N incorporated on the O sublattice paired with C incorporated on the O sublattice in sapphire (Al₂O₃) (charge +1, spin 1, about C1 symmetry, nucleus: Al with 4 O at 1.75 to 2.18 Å, 1 N at 1.90 Å and 1 C at 2.02 Å, 2.02 Å from the atom with the most spin) was studied in PBEsol on HSE06 geometries (remark: the ground state is unsure; the sign means little, as η is near 1), where its ²⁷Al quadrupolar coupling constant equals -8.30 MHz.
A vacancy of Al next to interstitial H in wurtzite AlN in P63mc (charge -1, spin 1/2, about Cs symmetry, nucleus: Al with 4 N at 1.87 to 1.93 Å, 1.87 Å from the atom with the most spin, mean of 2 alike) was studied in hybrid DFT (HSE06), where its ²⁷Al quadrupolar coupling constant equals 6.37 MHz, its asymmetry parameter η equals 0.12, its N↑ − N↓ in the atom's Voronoi cell equals -0.003 electrons, its s-projected spin magnetization within the atom's PAW sphere equals -0.003 electrons, its integrated p spin density inside the atomic PAW sphere equals -0.006 electrons and its d-projected spin magnetization within the atom's PAW sphere equals 0.003 electrons.